Simulation summary

RbScVCl6 (space group P-31c)
functional: r2SCAN+U+rVV10
VBM-referenced center of mass of the occupied Cl 3p partial DOS: -3.59 eV

HfNbB4 (space group P6/mmm)
functional: r2SCAN
remark: metallic, and in good metals electrons carry most of the heat
electron thermal conductivity k_e at 300 K (WF law): 110 W/mK
bulk modulus divided by modulus of rigidity: 1.18
longitudinal sound velocity: 8.03 km s⁻¹
transverse acoustic velocity: 5.07 km s⁻¹
average sound velocity: 5.58 km s⁻¹
Debye temp.: 783 K
κ_L,min: 2.2 W/mK

WCoNi2 (space group Cmcm)
functional: r2SCAN
maximum local spin magnetic moment μ_spin within a sphere: 1.07 μB

KFeCr2O8 (space group C2/m)
functional: r2SCAN+U
Néel transition temperature: 12 K
molecular-field ordering temperature: 25 K
asymptotic Curie temperature: -29 K
spin-wave bandwidth: 2.8 meV
fastest spin-wave speed: 1.9 km s⁻¹
slowest magnon speed: 0.19 km s⁻¹